First-principles data

- 3C-carborundum, Sc atom occupying a C lattice site (Sc$_{\mathrm{C}}$), charge state +3, off-site Sc (interstitial–vacancy-like), free-carrier scattering neglected, defect concentration 1×10²⁰ cm⁻³: r2SCAN + T-matrix and Boltzmann transport (remark: this method missed its lab check on dopants that give free carriers; the defect's scattering is probably a little low; rough, as an atom is too loosely held to be harmonic) reduction of the lattice thermal conductivity at 300 K 75 %, added thermal resistivity at 300 K 5.8 m K/kW